DFT results

crystal  case  method  remark  result
amorphous SiO2 with 4.1 OH per nm²  band of the bend of OH bonded to Si (mixed with the Si-O stretch of OH bonded to Si; the 2nd highest in wavenumber of 4 such; one mode per cell) at the reacting site after the step O-H* + O-MoCl4* → (O)2MoCl3* + HCl (earlier: MoCl5 binds at O-H and loses Cl as HCl), 1.5 nm² cell  r²SCAN+rVV10  not checked against measurements; one small patch, and a learned potential made the glass; the product may have lower forms  I_IR per cell (E ⊥ surface) 41 km/mol
bare Ru(0001) surface  band of the in-plane vibration of H bonded to three Ru (the lower in wavenumber of 2 such; one mode per cell) at the reacting site after the step H2O → OH* + H* (H2O dissociates at a bond to H), 1.0 nm² cell  r²SCAN+rVV10  not checked against measurements; the product may have lower forms  I_IR per cell (E ⊥ surface) 0.0 km/mol
(10-10) surface of AlN with one NH2 group bonded to each outermost aluminum and one hydrogen atom to each outermost nitrogen  band of the Al-N stretch of NH bonded to Al and Hf (mixed with the Hf-N stretch of NH bonded to Al and Hf; wag of NH2 bonded to Al and Hf; one mode per cell) at the reacting site after the step N-H* + HfCl4 → N-HfCl3* + HCl, 0.9 nm² cell  HSE06-D3(BJ)  not checked against measurements; the product may have lower forms  I_IR per cell (E ⊥ surface) 43 km/mol
Ge(100)-(2×1) with 0.5 ML OH and 0.5 ML H (one of each on every dimer, OH all on one side of the row)  band of the bend of OH bonded to Ge and Hf (the lower in wavenumber of 2 such; one mode per cell) at the reacting site after the step O-H* + HfCl4 → O-HfCl3* + HCl, 1.3 nm² cell  PBEsol  not checked against measurements; the product may have lower forms; rough, from few k-points  total in-plane IR intensity per cell (both components added) 90 km/mol
otherwise H-passivated Si(001)-(2×1) surface  band of the antisymmetric deformation of GeH3 bonded to Ge (4 modes per cell) at the reacting site after the step Ge2H6(g) → GeH3* + GeH3* (at neighbouring atoms of two dimers in one row (bare Ge and bare Ge)), 2.4 nm² cell  PBEsol  not checked against measurements; the product may have lower forms  I_IR per cell (E ⊥ surface) 3.9 km/mol
hydroxylated α-Al2O3(0001) surface with 15.3 bridging OH groups per nm²  band of the antisymmetric Mo-F stretch of F bonded to Mo (the lower in wavenumber of 2 such; 2 modes per cell) at the reacting site after the step O-MoF5* + H2O → O-MoF4(OH)* + HF (earlier: MoF6 binds at O-H and loses F as HF), 1.4 nm² cell  PBEsol  not checked against measurements; the product may have lower forms; less sure, as it couples to atoms that were held; rough, from few k-points  total in-plane IR intensity per cell (both components added) 120 km/mol
β-Si3N4(0001) with 6.0 NH2 and 6.0 NH per nm²  band of the antisymmetric N-H stretch of weakly hydrogen-bonded NH2 bonded to Si (5 modes per cell) at the reacting site after the step N-H* + MoCl5 → N-MoCl4* + HCl, 1.5 nm² cell  r²SCAN+rVV10  not checked against measurements; the product may have lower forms  I_IR per cell (E ⊥ surface) 22 km/mol
hydrogen-covered (100) face of Si0.5Ge0.5 (2×1 phase, one H bound to each dimer atom)  band of the bend of SiH bonded to Ge and two Si (mixed with the bend of SiH bonded to two Ge and Si; 2 modes per cell), 1.2 nm² cell  rev-vdW-DF2  not checked against measurements; one random arrangement of the alloy  I_IR per cell (E ⊥ surface) 0.0 km/mol
hydroxylated monoclinic HfO2(-111), with 2.3 terminal OH, 2.3 bridging OH and 2.3 H2O per nm²  band of the wag of OH2 bonded to Hf (mixed with the rock of OH2 bonded to Hf; bend of OH bonded to two Hf; the lower in wavenumber of 2 such; one mode per cell), 1.3 nm² cell  r²SCAN+rVV10  not checked against measurements  I_IR per cell (E ⊥ surface) 13 km/mol
ZnO(10-10) (wurtzite, hydroxylated, terminal OH 3.0/nm², bridging OH 3.0/nm², H2O 3.0/nm²)  band of the Zn-O stretch of OH2 bonded to Zn (mixed with the skeletal bend at Zn bonded to four O; 4 modes per cell), 1.3 nm² cell  r²SCAN+rVV10  not checked against measurements  I_IR per cell (E ⊥ surface) 24 km/mol
H-terminated 4H-SiC(11-20) (apart from the reaction site)  band of the bend of SiH bonded to three C (6 modes per cell) at the reacting site before the step SiH4(g) → SiH3* + H* (at two bonded surface atoms (bare Si and bare C)), 1.1 nm² cell  PBEsol  not checked against measurements; less sure, as it couples to atoms that were held  I_IR per cell (E ⊥ surface) 13 km/mol
clean Si0.75Ge0.25(001)-2×1  band of the antisymmetric Ge-H stretch of GeH3 bonded to Si (one mode per cell) at the reacting site after the step GeH4(g) → GeH3* + H* (at the two atoms of one dimer (bare Si and bare Si)), 2.4 nm² cell  PBEsol  not checked against measurements; the product may have lower forms  I_IR per cell (E ⊥ surface) 0.0 km/mol
amorphous Si2N2O surface carrying 1.7 × 10¹⁴ NH2, 3.4 × 10¹⁴ OH and 3.4 × 10¹⁴ NH per cm²  band of the O-H stretch of hydrogen-bonded OH bonded to Si (the higher in wavenumber of 2 such; one mode per cell), 1.2 nm² cell  PBEsol  not checked against measurements; one small patch, and a learned potential made the glass  I_IR per cell (E ⊥ surface) 4.2 km/mol
hydroxylated MgO(111), with 13.1 bridging OH per nm²  band of the O-H stretch of OH bonded to three Mg (4 modes per cell) at the reacting site before the step O-H* + SiMe3(NMe2) → O-SiMe3* + HNMe2, 0.9 nm² cell  PBEsol  not checked against measurements  I_IR per cell (E ⊥ surface) 9.1 km/mol